DFT results

PBEsol ΔSCF on r2SCAN+rVV10 geometries predicts that an N atom (in C9H23HfN3; bonded to 2 C and Hf, and to Hf of the surface; one of 2 alike) of the adsorbed product of the step O-Hf(NEtMe)3* + O → O-Hf(NEtMe)2(NMeCHMe)* + OH (earlier: Hf(NEtMe)4 binds at O-H and loses NEtMe as HNEtMe) on hydroxylated (1̄11) face of monoclinic-phase HfO₂ bearing 2.3 terminal and 2.3 bridging OH groups per square nanometer (at a coverage of 0.76/nm²) (remark: its lab check passed, but had no case like this; the product may have lower forms) has a N 1s binding energy (referenced to the vacuum level of the adsorbate-free surface, calibrated to one measured line) of 403.09 eV.

PBEsol ΔSCF on r2SCAN+rVV10 geometries predicts that an N atom (bonded to O and Co) of intact adsorbed Co(CO)3(NO) on bare Rh(111) (coverage 1.01 per nm²) (remark: its lab check passed, but had no case like this; at best metastable, as a reacted form is lower) has a N 1s binding energy (referenced to the Fermi level, calibrated to one measured line) of 400.46 eV.

r2SCAN ΔSCF on r2SCAN+rVV10 geometries gives a surface N atom (bonded to 3 Si; 0.4 Å below the adsorbate-free surface's top heavy atom; N-Si 1.68 to 1.78 Å) beside reacted SF6 (split into F2S (on N) and 4 × F (on Si)) on clean (0001) surface of β-Si₃N₄ (at a coverage of 0.67/nm²) (remark: its lab check passed, but had no case like this; the surface is metastable, as it has a lower form; other products may be lower) a N 1s binding energy (referenced to the vacuum level of the adsorbate-free surface, calibrated to one measured line) of 403.15 eV, a XPS chemical shift of N 1s from the substrate component of 0.51 eV, a N 1s core-level shift excluding final-state screening, relative to the same line of the substrate of 0.53 eV and a final-state term of ΔEB(N 1s) relative to the substrate peak of -0.02 eV.

PBEsol ΔSCF on r2SCAN+rVV10 geometries predicts that a surface N atom (bonded to 5 Ti, and to Mo of the adsorbate; level with the adsorbate-free surface's top heavy atom) beside intact adsorbed MoOCl4 on TiN(100) (clean surface) (at a coverage of 0.86/nm²) (remark: its lab check passed, but had no case like this; partly dissociated, with a bond stretched by over 18%; may be in another magnetic state) has a N 1s binding energy (referenced to the Fermi level, calibrated to one measured line) of 397.48 eV and a XPS chemical shift of N 1s from the substrate component of 0.04 eV.

LAK ΔSCF on r2SCAN geometries predicts that an added N atom (bonded to 2 Ta at 1.87 to 2.00 Å and 1 Hf at 2.12 Å; 1.6 Å into the amorphous HfO2 from the electrode's outer plane) at interstitial N (1.6 Å into the amorphous HfO2 from the electrode's outer plane) in a stack of TaN(001)/a-HfO₂/TaN(001) stack with 4.8 extra O atoms per nm² (remark: atoms' shifts narrowly missed their lab check; one small model of the interface; the stack has a lower, rebuilt form; includes a wider rearrangement of the stack) has a N 1s BE (vs. EF, calibrated to one measured line) of 395.97 eV and a N 1s XPS peak shift on the binding-energy scale, measured from the mean position inside the defect-free electrode of -2.00 eV.

r2SCAN ΔSCF on r2SCAN+rVV10 geometries predicts that an N atom (bonded to 3 F, and to W of the surface) of intact adsorbed NF3 on pristine W(110) (at a coverage of 0.88/nm²) (remark: its lab check passed, but had no case like this; at best metastable, as a reacted form is lower) has a N 1s binding energy (referenced to the Fermi level, calibrated to one measured line) of 404.97 eV.

HSE06 ΔSCF on r2SCAN+rVV10 geometries gives an N atom (in C6H16N2Zr; bonded to 2 C and Zr; one of 2 alike) of the adsorbed product of the step O-H* + O-Zr(NEtMe)3* → (O)2Zr(NEtMe)2* + HNEtMe (earlier: Zr(NEtMe)4 binds at O-H and loses NEtMe as HNEtMe) on amorphous SiO₂ bearing 4.1 OH groups per square nanometer (at a coverage of 0.69/nm²) (remark: its lab check passed, but had no case like this; one small patch, and a learned potential made the glass; the surface is metastable, as it has a lower form; the product may have lower forms) a N 1s binding energy (referenced to the vacuum level of the adsorbate-free surface, calibrated to one measured line) of 403.32 eV.

r2SCAN ΔSCF on r2SCAN+rVV10 geometries gives an N atom (in C4H12NSi; bonded to 2 C and Si, and to Zn of the surface) of the adsorbed product of the step SiH2(NEt2)2 → SiH2(NEt2)* + NEt2* on unfunctionalized (101̄0) face of ZnO in the wurtzite structure (at a coverage of 0.75/nm²) (remark: its lab check passed, but had no case like this; the product may have lower forms) a N 1s binding energy (referenced to the vacuum level of the adsorbate-free surface, calibrated to one measured line) of 404.62 eV.

HSE06 ΔSCF on r2SCAN+rVV10 geometries predicts that an N atom (bonded to 2 C and Si) of intact adsorbed SiMe2(NMe2)2 on pristine Si₀.₅Ge₀.₅(100) with buckled dimers in a p(2×2) arrangement (at a coverage of 0.82/nm²) (remark: its lab check passed, but had no case like this; one random arrangement of the alloy; at best metastable, as a reacted form is lower) has a N 1s binding energy (referenced to the vacuum level of the adsorbate-free surface, calibrated to one measured line) of 404.52 eV.

PBEsol ΔSCF on r2SCAN+rVV10 geometries predicts that an N atom (in C10H24N3W; bonded to C and W, and to Mo of the surface) of reacted W(NtBu)2(NMe2)2 (split into C10H24N3W (on Mo) and C2H6N (on Mo)) on bare Mo(110) (coverage 0.65 per nm²) (remark: its lab check passed, but had no case like this; other products may be lower) has a N 1s binding energy (referenced to the Fermi level, calibrated to one measured line) of 397.53 eV.

RPBE ΔSCF on r2SCAN+rVV10 geometries gives an N atom (bonded to 2 C and Si, and to Ta of the surface) of intact adsorbed SiMe3(NMe2) on pristine Ta(110) (at a coverage of 0.81/nm²) (remark: its lab check passed, but had no case like this) a N 1s binding energy (referenced to the Fermi level, calibrated to one measured line) of 399.70 eV.

RPBE ΔSCF on r2SCAN+rVV10 geometries predicts that an N atom (bonded to 2 C and Si; one of 3 alike) of intact adsorbed SiH(NMe2)3 on bare (001) surface of C54-TiSi₂ (at a coverage of 0.64/nm²) (remark: its lab check passed, but had no case like this; the thin slab distorts; the surface is metastable, as it has a lower form; the hole is probably overscreened in this small cell) has a N 1s binding energy (referenced to the Fermi level, calibrated to one measured line) of 399.41 eV.

r2SCAN ΔSCF on r2SCAN+rVV10 geometries gives an N atom (in C2H6N; bonded to 2 C, and to Si of the surface) of the adsorbed product of the step Ti(NMe2)4 → Ti(NMe2)3* + NMe2* on clean (100) surface of silicon with p(2×2) ordering of buckled dimers (at a coverage of 0.85/nm²) (remark: its lab check passed, but had no case like this; the product may have lower forms) a N 1s binding energy (referenced to the vacuum level of the adsorbate-free surface, calibrated to one measured line) of 403.34 eV.

PBEsol ΔSCF on r2SCAN+rVV10 geometries gives an N atom (bonded to H, C and N) of intact adsorbed benzotriazole on pristine Co(0001) (at a coverage of 1.19/nm²) (remark: its lab check passed, but had no case like this) a N 1s binding energy (referenced to the Fermi level, calibrated to one measured line) of 400.45 eV.

RPBE ΔSCF on r2SCAN+rVV10 geometries gives an N atom (bonded to 2 C and Si, and to Cu of the surface) of intact adsorbed SiH3(NEt2) on pristine Cu(111) (at a coverage of 1.14/nm²) (remark: its lab check passed, but had no case like this) a N 1s binding energy (referenced to the Fermi level, calibrated to one measured line) of 398.76 eV.

PBEsol ΔSCF on r2SCAN+rVV10 geometries gives an N atom (bonded to 2 C and In; accepting an H bond from O) of intact adsorbed In(NMe2)3 on amorphous InGaZnO₄ bearing 6.9 OH groups per square nanometer (at a coverage of 0.86/nm²) (remark: its lab check passed, but had no case like this; one small patch, and a learned potential made the glass; the surface is metastable, as it has a lower form) a N 1s binding energy (referenced to the vacuum level of the adsorbate-free surface, calibrated to one measured line) of 403.61 eV.

r2SCAN ΔSCF on r2SCAN+rVV10 geometries gives an N atom (in H3N2; bonded to 2 H and N, and to Al of the surface; donating an H bond to N) of the adsorbed product of the step N2H4 → NHNH2* + H* (N2H4 dissociates at a bond to H) on AlN(101̄0) (clean surface) (at a coverage of 1.08/nm²) (remark: its lab check passed, but had no case like this; the product may have lower forms) a N 1s binding energy (referenced to the vacuum level of the adsorbate-free surface, calibrated to one measured line) of 405.73 eV, a XPS chemical shift of N 1s from the substrate component of 4.62 eV, a N 1s core-level shift excluding final-state screening, relative to the same line of the substrate of 3.40 eV and a final-state term of ΔEB(N 1s) relative to the substrate peak of 1.22 eV.

PBEsol ΔSCF on r2SCAN+rVV10 geometries predicts that an N atom (bonded to 2 C and Si, and to In of the surface) of intact adsorbed SiMe3(NMe2) on clean (111) facet of bixbyite-structured In₂O₃ (at a coverage of 0.56/nm²) (remark: its lab check passed, but had no case like this) has a N 1s binding energy (referenced to the vacuum level of the adsorbate-free surface, calibrated to one measured line) of 404.73 eV.

PBEsol ΔSCF on r2SCAN+rVV10 geometries gives an N atom (bonded to 2 C, and to Ga of the surface) of intact adsorbed Sn(NMe2)4 on GaAs(110) (clean surface) (at a coverage of 0.74/nm²) (remark: its lab check passed, but had no case like this; partly dissociated, with a bond stretched by over 18%) a N 1s binding energy (referenced to the vacuum level of the adsorbate-free surface, calibrated to one measured line) of 403.16 eV.

HSE06 ΔSCF on r2SCAN+rVV10 geometries predicts that an N atom (bonded to C and Ta) of intact adsorbed Ta(NtBu)(NEt2)3 on pristine α-Al₂O₃(0001) (at a coverage of 0.73/nm²) (remark: its lab check passed, but had no case like this; partly dissociated, with a bond stretched by over 18%) has a N 1s binding energy (referenced to the vacuum level of the adsorbate-free surface, calibrated to one measured line) of 402.32 eV.

PBEsol ΔSCF on r2SCAN+rVV10 geometries predicts that an N atom (bonded to 2 H and C) of intact adsorbed aniline on pristine Pt(111) (at a coverage of 0.94/nm²) (remark: its lab check passed, but had no case like this) has a N 1s binding energy (referenced to the Fermi level, calibrated to one measured line) of 399.27 eV.

r2SCAN ΔSCF on r2SCAN+rVV10 geometries gives an N atom (bonded to 2 C and Si) of intact adsorbed SiMe2(NMe2)2 on Cu₂O(111) (clean surface) (at a coverage of 0.81/nm²) (remark: its lab check passed, but had no case like this; another termination may be more stable; the surface is metastable, as it has a lower form) a N 1s binding energy (referenced to the vacuum level of the adsorbate-free surface, calibrated to one measured line) of 404.00 eV.

LAK ΔSCF on r2SCAN geometries gives an N atom (bonded to 6 Ti at 2.15 to 2.17 Å; 3.0 Å from the defect's centre; 3.5 Å into the electrode from the electrode's outer plane that the polarization points away from) at O on N's site (3.5 Å into the electrode from the electrode's outer plane that the polarization points towards) in a stack of TiN(111)/Hf₀.₅Zr₀.₅O₂ (orthorhombic)/TiN(111) + 5.6 O/nm² (remark: atoms' shifts narrowly missed their lab check; one small model of the interface; the oxide has a head-to-head domain wall) a N 1s BE (vs. EF, calibrated to one measured line) of 396.92 eV and a N 1s XPS peak shift on the binding-energy scale, measured from the mean position inside the defect-free electrode of 0.02 eV.

HSE06 ΔSCF on r2SCAN+rVV10 geometries predicts that an N atom (in C4H12HfN2; bonded to 2 C and Hf, and to Zr of the surface; one of 2 alike) of the adsorbed product of the step Hf(NMe2)3* → Hf(NMe2)2* + NMe2* (earlier: Hf(NMe2)4 dissociates at its bond to NMe2) on clean (1̄11) face of ZrO₂ in the monoclinic phase (at a coverage of 0.75/nm²) (remark: its lab check passed, but had no case like this; the product may have lower forms) has a N 1s binding energy (referenced to the vacuum level of the adsorbate-free surface, calibrated to one measured line) of 403.45 eV.

LAK ΔSCF on r2SCAN geometries gives an N atom (bonded to 5 Ta at 2.03 to 2.17 Å; 3.2 Å from the defect's centre; 2.7 Å into the electrode from the electrode's outer plane) at interstitial O (3.3 Å into the electrode from the electrode's outer plane) in a stack of TaN(001)/a-SiO₂/TaN(001) stack with 4.0 extra O atoms per nm² (remark: atoms' shifts narrowly missed their lab check; one small model of the interface; includes a wider rearrangement of the stack) a N 1s BE (vs. EF, calibrated to one measured line) of 397.20 eV and a N 1s XPS peak shift on the binding-energy scale, measured from the mean position inside the defect-free electrode of -0.79 eV.

r2SCAN ΔSCF on r2SCAN+rVV10 geometries gives an N atom (bonded to 2 C and Zr) of intact adsorbed Zr(NEtMe)4 on TaN(100) (cubic, clean, distorted) (at a coverage of 0.65/nm²) (remark: its lab check passed, but had no case like this; the thin slab distorts; the surface is metastable, as it has a lower form; the slab is probably too thin, so it may be 0.4 eV off; the hole is probably overscreened in this small cell; a charge-transfer final state, so the main line may lie higher) a N 1s binding energy (referenced to the Fermi level, calibrated to one measured line) of 398.76 eV, a XPS chemical shift of N 1s from the substrate component of 0.34 eV and a final-state term of ΔEB(N 1s) relative to the substrate peak of 1.46 eV.

r2SCAN ΔSCF on r2SCAN+rVV10 geometries gives a surface N atom (bonded to H and 3 Ga; level with the adsorbate-free surface's top heavy atom) beside the adsorbed product of the step N2H4 → NHNH2* + H* (N2H4 dissociates at a bond to H) on GaN(101̄0) (clean surface) (at a coverage of 1.01/nm²) (remark: its lab check passed, but had no case like this; the product may have lower forms) a N 1s binding energy (referenced to the vacuum level of the adsorbate-free surface, calibrated to one measured line) of 402.69 eV, a XPS chemical shift of N 1s from the substrate component of 0.90 eV, a N 1s core-level shift excluding final-state screening, relative to the same line of the substrate of 0.18 eV and a final-state term of ΔEB(N 1s) relative to the substrate peak of 0.72 eV.

r2SCAN ΔSCF on r2SCAN+rVV10 geometries gives an N atom (in C6H18N3Zr; bonded to 2 C and Zr, and to Ge of the surface) of the adsorbed product of the step Zr(NMe2)4 → Zr(NMe2)3* + NMe2* on bare Ge(100), with buckled dimers (p(2×2)) (coverage 0.78 per nm²) (remark: its lab check passed, but had no case like this; the product may have lower forms) a N 1s binding energy (referenced to the vacuum level of the adsorbate-free surface, calibrated to one measured line) of 403.96 eV.

r2SCAN ΔSCF on r2SCAN+rVV10 geometries gives an N atom (in H3N2; bonded to 2 H and N; accepting an H bond from O, donating an H bond to O) of the adsorbed product of the step OH* + N2H4 → NHNH2* + H2O on hydroxylated β-Ga₂O₃(010) surface with 5.8 terminal and 5.8 bridging OH groups per nm² (at a coverage of 0.73/nm²) (remark: its lab check passed, but had no case like this; the product may have lower forms) a N 1s binding energy (referenced to the vacuum level of the adsorbate-free surface, calibrated to one measured line) of 404.70 eV.